Simulation summary

| compound | symmetry | system | functional | remark | result |
|---|---|---|---|---|---|
| MoSi2 | I4/mmm | free-standing 1.81 nm thick (110) film, 8 atomic layers, 300 K, current along [1-10] | RPBE on rescaled r²SCAN geometries | not checked against measurements | ballistic Landauer conductance per width 6.79 G₀/nm; ballistic conductance per unit area 0.288 ×10¹⁵ S/m²; conductance per unit cross section relative to bulk in the ballistic limit 2.48; CRTA conductivity divided by the bulk value at identical τ 1.48 |
| Mo | Im-3m, cubic | unsupported 1.78-nm-thick nanosheet with (110) faces, made, 8 atomic layers, with 7.1 H atoms/nm² adsorbed in an ordered layer on the top face, 300 K, current along [001] | RPBE on rescaled r²SCAN geometries | not checked against measurements | ballistic Landauer conductance per width 26.9 G₀/nm; ballistic conductance per unit area 1.16 ×10¹⁵ S/m²; conductance per unit cross section relative to bulk in the ballistic limit 0.931; CRTA conductivity divided by the bulk value at identical τ 0.714; ballistic conductance normalized to the clean-film value in the same crystallographic direction 0.862 |
| NiAl | Pm-3m | free-standing 3.04 nm thick (110) film, 15 atomic layers, with 8.6 H atoms/nm² adsorbed in an ordered layer on the top face, 300 K, current along [1-10] | RPBE on rescaled r²SCAN geometries | not checked against measurements | ballistic Landauer conductance per width 27.7 G₀/nm; ballistic conductance per unit area 0.695 ×10¹⁵ S/m²; conductance per unit cross section relative to bulk in the ballistic limit 0.698; CRTA conductivity divided by the bulk value at identical τ 0.557; ballistic conductance normalized to the clean-film value in the same crystallographic direction 0.786 |
| RhAl | Pm-3m, cubic | unsupported 0.21-nm-thick nanosheet with (110) faces, made, 1 atomic layer, 300 K, current along [1-10] | RPBE on rescaled r²SCAN geometries | not checked against measurements | ballistic conductance per unit width at E − EF = -0.2 eV 3.15 G₀/nm; ballistic conductance per unit width at E − EF = -0.1 eV 3.20 G₀/nm; ballistic conductance per unit width at E − EF = +0.1 eV 3.06 G₀/nm; ballistic conductance per unit width at E − EF = +0.2 eV 2.97 G₀/nm |